Simulation summary

1. ReLa<sub>2</sub>O<sub>6</sub> (P2<sub>1</sub>/c): PBEsol (remark: the magnetic order is undecided) total magnetic moment per atom 0.11 Bohr magnetons per atom
2. Ru<sub>2</sub>Pb<sub>2</sub>O<sub>7</sub> (P2/c): r²SCAN total magnetic moment per atom 0.00 Bohr magnetons per atom
3. Hg<sub>3</sub>Te<sub>2</sub>I<sub>2</sub> (C2): rev-vdW-DF2 total magnetic moment per atom 0.00 Bohr magnetons per atom
4. Ga<sub>3</sub>Sc<sub>2</sub> (Fdd2): r²SCAN crystal density 5.43 g cm⁻³, E<sub>hull</sub> (compound itself excluded from the hull) 19 meV per atom, cohesive energy of the solid 3.96 eV per atom, DOS at the Fermi level 0.65 per eV per atom